First-principles data

Task: estimate the PET-OMat-S (machine-learned potential) result for L12 FePd3 (Pm-3m) (-0.8% uniaxial strain along [110]).
Answer: volume 14.6 Å³ per atom

Q: What does MS-PBEl give for MgBa2S2Br2 (I4/mmm) (+1.2% equibiaxial strain in (001))?
A: The volume is 30.8 Å³ per atom.

Task: estimate the PET-OMAD-S+D3(BJ) (machine-learned potential) result for Ga2In2SSe3 (Pm).
Answer: volume 24.3 Å³ per atom

Q: What does PET-OMat-S (machine-learned potential) give for Rh4VHf3 (I4/mmm)?
A: The volume is 16.6 Å³ per atom.

Task: estimate the r²SCAN+rVV10 result for Ag3Ru4W (I4/mmm).
Answer: volume 14.9 Å³ per atom

Task: estimate the rSCAN result for ZnCs2ClI3 (Immm).
Answer: volume 41.1 Å³ per atom

Task: estimate the LDA result for ordered GaSe0.5S0.5 (P21/m).
Answer: volume 22.3 Å³ per atom

Task: estimate the GGA-PBEsol result for Sn2CoLa6 (P-62m) (-1.5% equibiaxial strain in (0001)).
Answer: volume 28.6 Å³ per atom